Calculated properties

compound  space group  system  method  remark  result
Mo$_{4}$S$_{4}$Se$_{3}$Te  P1  $\mathrm{I_{S}}$ defect (site 1 of 4), 1 out of 8  HSE06+D3(BJ)  doubtful: the cell isn't fully relaxed  computed largest eigenvalue gap in the neighborhood of the Fermi level 0.707 eV; computed energy gap between occupied and unoccupied states 0.000 eV
YSc$_{2}$InN$_{4}$  Cmmm  $\mathrm{V_{In}}$[0] defect, supercell of 32 atoms  r2SCAN  -  mean radial displacement of the defect's first coordination shell (positive outward) 0.096 Å; largest displacement of a host atom 0.131 Å